DFT results

apatite-type V$_3$Ba$_5$O$_{12}$Cl was studied in r²SCAN, where its mean phonon frequency (Ba) equals 98 cm-1, its mean phonon frequency (V) equals 423 cm-1, its mean phonon frequency (O) equals 401 cm-1 and its mean phonon frequency (Cl) equals 141 cm-1. Cu$_4$O$_9$P$_2$ (Pnma, orthorhombic) (calculated at 300 K) was studied in r²SCAN, where its lattice thermal conductivity (a) equals 1.8 W/(m K), its lattice thermal conductivity (b) equals 1.2 W/(m K) and its lattice thermal conductivity (c) equals 0.92 W/(m K). CaMg$_3$C$_4$O$_{12}$ (R32, rhombohedral) was studied in r²SCAN (remark: signs depend on the cell's orientation), where its Pockels coefficient (r11) equals -1.50 pm/V and its Pockels coefficient (r41) equals 0.77 pm/V. kyawthuite (BiSbO$_4$) (C2/c, monoclinic) was studied in r²SCAN, where its mean linear thermal expansion (100 K) equals 4.3 ppm/K, its mean linear thermal expansion (200 K) equals 7.0 ppm/K, its mean linear thermal expansion (300 K) equals 8.5 ppm/K, its mean linear thermal expansion (400 K) equals 9.3 ppm/K, its mean linear thermal expansion (500 K) equals 9.8 ppm/K and its mean linear thermal expansion (700 K) equals 10.2 ppm/K.